Simulation summary

Sr3Ca3GeO8 [C2/m] by SevenNet-0+D3(BJ) (machine-learned potential) → formation energy -2.74 eV/atom
Na2LiFe3O6 [C2/m] by DFT (r2SCAN) → formation energy -1.76 eV/atom
ordered In0.6Al0.4P0.6Sb0.4 [R3m] by DFT (LDA) (remark: doubtful: it includes the strain energy of another functional's geometry) → formation energy -0.18 eV/atom
Pt4Pd3Al [I4/mmm] by hybrid DFT (HSE06) → formation energy -0.45 eV/atom
Ba2TiTaO6 [Fm-3m] by rMS-RPBEl → formation energy -2.89 eV/atom
In3GaAl3Sb7 [R3m] by DFT (LDA) (remark: doubtful: it includes the strain energy of another functional's geometry) → formation energy -0.13 eV/atom
ordered Mg0.25Cd0.75Te0.5S0.5 [Fmm2] by DFT (PBEsol) → formation energy -0.63 eV/atom
TiNbAlN [P-6m2] by PET-MAD-S 1.6 (machine-learned potential) → formation energy -1.07 eV/atom
RbZnScBr6 [P312] by DFT (PBEsol) → formation energy -1.58 eV/atom
ordered Ag2Te0.5Se0.5 [P2_1] by SCAN+rVV10 → formation energy -0.07 eV/atom
SnHfSiGeO7 [P1] by MACE-MPA-0 (machine-learned potential) → formation energy -2.55 eV/atom
LaAgIn5 [P4/mmm] by vdW-DF3-opt1 → formation energy -0.31 eV/atom